First-principles data

single Al adatom on free-standing pristine graphene, where it lands | r2SCAN+rVV10 (remark: the spin state depends on the k-mesh) | Hirshfeld moment of Al: 0.00 μB | net spin moment: 0 μB
Al adatom on free-standing O-doped 1H-WSe₂ monolayer (one upper-face Se replaced by O), where it lands from above | r2SCAN+rVV10 (remark: the spin state depends on the k-mesh) | Hirshfeld moment of Al: 0.00 μB | net spin moment: 1 μB
single aluminum adatom on suspended monolayer MoSe₂ (1H polytype) without defects, where it lands | r2SCAN+rVV10 (remark: the spin state depends on the k-mesh) | Hirshfeld moment of Al: 0.00 μB | net spin moment: 1 μB